Simulation summary

TaSb3S8 (space group No. 166) / r2SCAN+rVV10 / average on-site IFC (Ta) 172 N/m / average on-site IFC (Sb) 134 N/m / average on-site IFC (S) 102 N/m
2H delafossite copper indium oxide / r²SCAN / average on-site IFC (Cu) 173 N/m / average on-site IFC (In) 264 N/m / average on-site IFC (O) 214 N/m
Bi2Mn2Ba (space group No. 139) / r2SCAN+rVV10 / average on-site IFC (Ba) 37 N/m / average on-site IFC (Mn) 75 N/m / average on-site IFC (Bi) 94 N/m
silver selenate (space group No. 70) / r²SCAN / average on-site IFC (Ag) 52 N/m / average on-site IFC (Se) 856 N/m / average on-site IFC (O) 228 N/m
HfMn2 (space group P63/mmc) / r²SCAN / average on-site IFC (Hf) 153 N/m / average on-site IFC (Mn) 144 N/m
lead sulfide (space group No. 186) / r2SCAN+rVV10 / average on-site IFC (Pb) 60 N/m / average on-site IFC (S) 57 N/m
NiAs-type SnPt / r²SCAN / average on-site IFC (Pt) 146 N/m / average on-site IFC (Sn) 128 N/m
spinel magnesium orthosilicate / r²SCAN / average on-site IFC (Mg) 209 N/m / average on-site IFC (Si) 645 N/m / average on-site IFC (O) 291 N/m
ZnIn2Se2S2 (space group C2) / r2SCAN+rVV10 / average on-site IFC (Zn) 100 N/m / average on-site IFC (In) 155 N/m / average on-site IFC (Se) 128 N/m / average on-site IFC (S) 130 N/m
orthorhombic perovskite CrCaO3 / r2SCAN+U / average on-site IFC (Ca) 122 N/m / average on-site IFC (Cr) 359 N/m / average on-site IFC (O) 199 N/m
NpK3O4 (space group No. 13) / r²SCAN / average on-site IFC (K) 53 N/m / average on-site IFC (Np) 479 N/m / average on-site IFC (O) 124 N/m
alpha-diplatinum silicide / r²SCAN / average on-site IFC (Pt) 207 N/m / average on-site IFC (Si) 180 N/m
Sn2Sr5As6 (space group No. 55) / r2SCAN+rVV10 / average on-site IFC (Sr) 67 N/m / average on-site IFC (Sn) 148 N/m / average on-site IFC (As) 94 N/m
beta-V2O5 (space group P21/m) / r2SCAN+rVV10 / average on-site IFC (V) 573 N/m / average on-site IFC (O) 264 N/m
hexagonal rubidium hexafluoromanganate(IV) / r2SCAN+U / average on-site IFC (Rb) 37 N/m / average on-site IFC (Mn) 667 N/m / average on-site IFC (F) 138 N/m
Ni6O7 (space group No. 2) / r2SCAN+U / average on-site IFC (Ni) 258 N/m / average on-site IFC (O) 187 N/m
lithium calcium germanate (space group No. 121) / r²SCAN / average on-site IFC (Li) 85 N/m / average on-site IFC (Ca) 121 N/m / average on-site IFC (Ge) 599 N/m / average on-site IFC (O) 226 N/m
diiron carbide (space group No. 58) / r²SCAN / average on-site IFC (Fe) 204 N/m / average on-site IFC (C) 241 N/m
Ru6Ca4O19 (space group No. 197) / r²SCAN / average on-site IFC (Ca) 81 N/m / average on-site IFC (Ru) 520 N/m / average on-site IFC (O) 203 N/m
Al2GaInO6 (space group No. 15) / r²SCAN / average on-site IFC (In) 220 N/m / average on-site IFC (Ga) 372 N/m / average on-site IFC (Al) 402 N/m / average on-site IFC (O) 269 N/m
Pd3Cs2Te4 (space group No. 69) / r2SCAN+rVV10 / average on-site IFC (Cs) 24 N/m / average on-site IFC (Pd) 132 N/m / average on-site IFC (Te) 111 N/m
TaCs3Se4 (space group No. 62) / r2SCAN+rVV10 / average on-site IFC (Cs) 28 N/m / average on-site IFC (Ta) 389 N/m / average on-site IFC (Se) 109 N/m
CdMgTe2 (space group No. 115) / r2SCAN+rVV10 / average on-site IFC (Mg) 80 N/m / average on-site IFC (Cd) 76 N/m / average on-site IFC (Te) 100 N/m
Ni4Zr2HfSb4 (space group No. 121) / r²SCAN / average on-site IFC (Hf) 194 N/m / average on-site IFC (Zr) 202 N/m / average on-site IFC (Ni) 143 N/m / average on-site IFC (Sb) 169 N/m